compound; symmetry; method; remark; result
WSiC2; R3m, No. 160; PET-OMAD-S (machine-learned potential); -; bulk modulus B 230 GPa
lanthanum yttrium aluminum oxide (LaYAl2O6); I-42m, No. 121; PBE; doubtful: it includes the strain energy of another functional's geometry; E_form -3.2 eV/atom